At the optB88-vdW//r2SCAN+rVV10 level, the reaction Mo(CO)6 → MoC6O6(NH2)* (in which the surface's Si-N bond parts, with what it took from the surface in brackets) on (101) surface of α-cristobalite SiO2 at a coverage of 4.9 NH2 nm⁻² (cell footprint 1.63 nm²) (remark: r2SCAN+rVV10 missed its lab check on barriers; the slab has a lower form; the surface is metastable, as it has a lower form) shows an Ea from the adsorbed state of 1.55 eV and an apparent barrier (transition state vs. separated reactants) of 0.92 eV. At the r2SCAN+rVV10 level, the reaction Ru(PhEt)(Et-chd) → Ru(PhEt)* + Et-chd (Ru(PhEt)(Et-chd) = (1-ethyl-1,4-cyclohexadiene)(ethylbenzene)ruthenium) on wurtzite-structure (B4) CoO(0001) with 5.7 bridging OH per nm², standing in for the native oxide of cobalt (cell footprint 1.40 nm²) (remark: this method missed its lab check on barriers; a lower path may exist; crowded by its periodic images) shows an Ea from the adsorbed state of 1.31 eV.